Within r²SCAN, Al4GeO8 [C2/m] is found to have a mean net atomic charge of Al from Bader analysis of 2.58 e, a mean net atomic charge of Ge from Bader analysis of 2.58 e and a mean net atomic charge of O from Bader analysis of -1.61 e. rubidium scandium tantalum oxide (Rb3ScTa2O8) [P-3m1] was studied in r²SCAN, where its mean net atomic charge of Rb from Bader analysis equals 0.86 e, its mean net atomic charge of Sc from Bader analysis equals 2.18 e, its mean net atomic charge of Ta from Bader analysis equals 2.75 e and its mean net atomic charge of O from Bader analysis equals -1.28 e. Within r²SCAN, CaSF [Cmce] is found to have a mean net atomic charge of Ca from Bader analysis of 1.61 e, a mean net atomic charge of S from Bader analysis of -0.75 e and a mean net atomic charge of F from Bader analysis of -0.86 e. NaCuHfTeSe2 [Cmcm] was studied in r²SCAN, where its mean net atomic charge of Na from Bader analysis equals 0.87 e, its mean net atomic charge of Cu from Bader analysis equals 0.21 e, its mean net atomic charge of Hf from Bader analysis equals 2.02 e, its mean net atomic charge of Te from Bader analysis equals -0.89 e and its mean net atomic charge of Se from Bader analysis equals -1.10 e. Within r²SCAN+rVV10, C24H38N2O4 [P-1] is found to have a mean net atomic charge of C from Bader analysis of 0.17 e, a mean net atomic charge of H from Bader analysis of 0.09 e, a mean net atomic charge of O from Bader analysis of -1.28 e and a mean net atomic charge of N from Bader analysis of -1.13 e. Within r²SCAN, Hf2TaAl intermetallic [P4/mmm] is found to have a mean net atomic charge of Hf from Bader analysis of 0.74 e, a mean net atomic charge of Ta from Bader analysis of -0.87 e and a mean net atomic charge of Al from Bader analysis of -0.61 e. calcium silver silicide (Ca3Ag4Si4) [Immm] was studied in r²SCAN, where its mean net atomic charge of Ca from Bader analysis equals 1.43 e, its mean net atomic charge of Ag from Bader analysis equals -0.59 e and its mean net atomic charge of Si from Bader analysis equals -0.48 e. Within r²SCAN, ZrBeCd intermetallic [Cmcm] is found to have a mean net atomic charge of Zr from Bader analysis of 1.21 e and a mean net atomic charge of Cd from Bader analysis of -0.60 e. Rh3In2S2 shandite was studied in r²SCAN, where its mean net atomic charge of Rh from Bader analysis equals -0.19 e, its mean net atomic charge of In from Bader analysis equals 0.87 e and its mean net atomic charge of S from Bader analysis equals -0.59 e. Within r²SCAN, Sr2MgPt3Ga4 intermetallic [P-4m2] is found to have a mean net atomic charge of Sr from Bader analysis of 1.41 e, a mean net atomic charge of Mg from Bader analysis of 1.49 e, a mean net atomic charge of Pt from Bader analysis of -1.51 e and a mean net atomic charge of Ga from Bader analysis of 0.06 e. BaSnNb2O8 [C2/m] was studied in r²SCAN, where its mean net atomic charge of Ba from Bader analysis equals 1.69 e, its mean net atomic charge of Sn from Bader analysis equals 2.66 e, its mean net atomic charge of Nb from Bader analysis equals 2.71 e and its mean net atomic charge of O from Bader analysis equals -1.22 e. Within r²SCAN, Y6Ir5Au [Immm] is found to have a mean net atomic charge of Y from Bader analysis of 1.70 e, a mean net atomic charge of Ir from Bader analysis of -1.77 e and a mean net atomic charge of Au from Bader analysis of -1.33 e.